Simulation summary

Mo/Cu(100) (single adatom, 1.5% biaxial compression) by GGA-PBEsol (remark: not checked against measurements) -> E_a for hopping along the fast-diffusion direction 0.541 eV